Simulation summary

At the r²SCAN+rVV10 level, RbHoTe2 (R-3m) shows a m_e* of 0.48 m₀.
According to r²SCAN+rVV10, LaYTe3 (Pnma) has a m_e* of 0.39 m₀.
According to r²SCAN+rVV10, BrCl2MgRb (P4/mmm, tetragonal) has a m_e* of 0.36 m₀.
According to r²SCAN, F6PtZn (R-3, rhombohedral) has a m_e* of 2.70 m₀.
According to r²SCAN+U+rVV10, Br4V (P-42m, tetragonal) has a m_e* of 5.10 m₀.
At the r²SCAN level, F6Sr2Zn (P21/c, monoclinic) shows a m_e* of 0.55 m₀.
At the r²SCAN level, AlH3 (R-3c, rhombohedral) shows a m_e* of 0.34 m₀.
According to r²SCAN+rVV10, InSSb (C2/m, monoclinic) has a m_e* of 0.21 m₀.